Simulation summary

MgZnTe2 (space group #31) / PBEsol / lowest optical phonon at the zone centre (negative if imaginary): 35.81 cm⁻¹ / mean lattice thermal conductivity at 300 K: 6.853 W/(m K) / mean lattice thermal conductivity at 300 K with a single isotope of each element: 7.032 W/(m K)
RbLiH2I4 (space group #23) / MACE-MPA-0 (machine-learned potential) / lowest optical phonon at the zone centre (negative if imaginary): -34.87 cm⁻¹
alpha-elemental nitrogen (space group #205) / rev-vdW-DF2 (remark: doubtful: the result may have an error that comes from the set-up or the analysis) / lowest optical phonon at the zone centre (negative if imaginary): -87.86 cm⁻¹
Cd3ZnTe4 (space group #25) / HSE06 / lowest optical phonon at the zone centre (negative if imaginary): 36.20 cm⁻¹
Cs2TiSe3 (space group #63), (010) biaxial strain, ε∥ = +2%, ε⊥ = 0 / PET-MAD-S 1.6 (machine-learned potential) / lowest optical phonon at the zone centre (negative if imaginary): 30.97 cm⁻¹
In3GaP2As2 (space group P3m1) / PBEsol / lowest optical phonon at the zone centre (negative if imaginary): 39.38 cm⁻¹ / mean lattice thermal conductivity at 300 K: 21.50 W/(m K) / lattice thermal conductivity across the c axis at 300 K: 22.58 W/(m K) / lattice thermal conductivity along the c axis at 300 K: 19.34 W/(m K) / mean lattice thermal conductivity at 300 K with a single isotope of each element: 21.61 W/(m K)
NbS (space group P-6m2) / PBEsol / lowest optical phonon at the zone centre (negative if imaginary): 363.5 cm⁻¹
Mg3AuAl3Si2 (space group #189) / PBEsol / lowest optical phonon at the zone centre (negative if imaginary): 114.3 cm⁻¹ / resistivity from phonons at 300 K (in the basal plane): 21.06 μΩ cm / resistivity from phonons at 300 K (along c): 14.97 μΩ cm / electron-phonon coupling constant λ: 0.315 / electrons' mean free path at 300 K: 10.92 nm
KLiTe (space group #187) / PET-MAD-S 1.6+D3(BJ) (machine-learned potential) / lowest optical phonon at the zone centre (negative if imaginary): 102.4 cm⁻¹ / mean lattice thermal conductivity at 300 K: 3.215 W/(m K) / lattice thermal conductivity across the c axis at 300 K: 4.040 W/(m K) / lattice thermal conductivity along the c axis at 300 K: 1.566 W/(m K) / mean lattice thermal conductivity at 300 K with a single isotope of each element: 3.365 W/(m K)
CoCuPd8 (space group #65), external pressure of 6 GPa / PBEsol / lowest optical phonon at the zone centre (negative if imaginary): 94.02 cm⁻¹
LaScS2 (space group #160) / PET-OMat-S (machine-learned potential) / lowest optical phonon at the zone centre (negative if imaginary): 132.5 cm⁻¹
Rb4HCl2Br (space group #10), +1% axial strain in the [100] direction / r2SCAN / lowest optical phonon at the zone centre (negative if imaginary): 36.26 cm⁻¹
MgLu3O (space group #221), biaxially strained by +1% in the (111) plane / PET-OMAD-S (machine-learned potential) / lowest optical phonon at the zone centre (negative if imaginary): 91.44 cm⁻¹
La6InAgZn4 (space group #139) / MACE-MPA-0 (machine-learned potential) / lowest optical phonon at the zone centre (negative if imaginary): 26.88 cm⁻¹
HfAu2 (space group #139), cell parameters taken from TiAu2 / PBEsol / lowest optical phonon at the zone centre (negative if imaginary): 127.1 cm⁻¹
SrAuZnGa (space group #160) / MACE-MPA-0 (machine-learned potential) / lowest optical phonon at the zone centre (negative if imaginary): 49.74 cm⁻¹
Cd2Zn3O5 (space group Cm), +2.4% uniaxial strain along [100], other dimensions held / r2SCAN / lowest optical phonon at the zone centre (negative if imaginary): 59.91 cm⁻¹
Cu3AsTe4 (space group P-43m), at 0.5 GPa / r2SCAN / lowest optical phonon at the zone centre (negative if imaginary): 46.76 cm⁻¹
NbAgNi4 (space group F-43m) / HSE06 / lowest optical phonon at the zone centre (negative if imaginary): 96.13 cm⁻¹
Ca2Ti2SnSiO10 (space group #5), biaxially strained by +1.5% in the (010) plane / PET-OMAD-S (machine-learned potential) / lowest optical phonon at the zone centre (negative if imaginary): -171.7 cm⁻¹
alpha-Sr2VO4 (space group I4/mmm), +3% biaxial strain in the (001) plane, other dimensions held / PET-OMat-S (machine-learned potential) / lowest optical phonon at the zone centre (negative if imaginary): 51.26 cm⁻¹
digallium trisulfide (space group #12) / MACE-MPA-0+D3(BJ) (machine-learned potential) / lowest optical phonon at the zone centre (negative if imaginary): 49.68 cm⁻¹
AuGeAs2 (space group #12), biaxially strained by +2% in the (100) plane / r2SCAN / lowest optical phonon at the zone centre (negative if imaginary): 42.49 cm⁻¹
BaRhIrSi2 (space group I-4m2) / PET-OMat-S (machine-learned potential) / lowest optical phonon at the zone centre (negative if imaginary): 85.89 cm⁻¹